amorphous InGaZnO4 (cooled at 3 K/ps), O atom (neighbours Ga at 1.79 Å (which has 3 O), Ga at 1.88 Å (5 O), In at 2.26 Å (6 O); 3.21 Å from the defect) at an O vacancy (charge +1; the missing O was bonded to 2 Ga and 2 Zn; nearest metals Ga at 1.8 Å, Zn at 2.0 Å, Zn at 2.3 Å, Ga at 2.4 Å and Ga at 3.6 Å)
functional: HSE06 on r²SCAN geometries
remark: a learned potential made the glass; this form is never the stable one in HSE06
spin-up minus spin-down s-electron count in the atomic PAW sphere: 0.006 electrons
p contribution to the atom's net spin in its projector augmented-wave (PAW) sphere: 0.046 electrons